When the (110) surface of Mg3ZnAl (C2/m) (4.2 Å film) is calculated with GGA-PBEsol, the vacuum work function is 3.5 eV.
We ran PET-OMat-S (machine-learned potential) on monoclinic Au₅AgPd₃Mn₂ (Cm) and found that its modulus of rigidity (Hill average) is 40.12 GPa, its Young's modulus E in the Hill approximation is 109.0 GPa, its frequency of the highest optical mode at Γ in the computed cell is 171.2 cm⁻¹, its alloy formation enthalpy from the C2/m parent compounds Mn₂Pd₃Au₆ and Mn₂Pd₃Ag₆ is -12.09 meV/atom, its Poisson's ratio (Voigt–Reuss–Hill average) is 0.358 and its polycrystalline longitudinal sound velocity is 3.615 km/s.
We ran HSE on a Fe atom occupying an Al lattice site in AlNb₂C MAX phase (12.5% Fe) and found that its DOS near EF (about ±0.4 eV) is 0.308 states/eV per atom, its spin polarization near EF is 2.15 % and its maximum local spin moment is 3.424 μ_B.
When orthorhombic Ga₂CuPSeS (C222₁) is calculated with r2SCAN+D3(BJ)-ATM, the hole eff. mass (directional harmonic avg.) is 0.345 m₀ and the alloy formation enthalpy from the I4̄m2 parent compounds CuGa₂PSe₂ and CuGa₂PS₂ is -0.523 meV/atom.
When Mn substituting for Cr (12-fold site) in Cr5P4 (I4/m) (1 in 15) is calculated with GGA-PBEsol, the lattice parameter a is 8.697 Å, the lattice parameter c is 2.932 Å, the mean dopant-site bond length (CN = 12) is 2.513 Å and the change in cell volume per atom is -0.014 %.
We ran PET-OMat-S (machine-learned potential) on a Pb atom occupying an Ag lattice site in tetragonal InAg₂Au (I4/mmm) (1 in 18) and found that its substitution energy is 0.7 eV.
When hexagonal Sn₃PtRu₂Mg₃ (P6̄2m) is calculated with r²SCAN, the mean atomic volume is 18 Å3/atom.
When a (110)-oriented surface of cubic InCuPdTi (F4̄3m) (11.1 Å film) is calculated with TASK, the DOS near EF (about ±0.2 eV) is 0.620 states/eV per atom.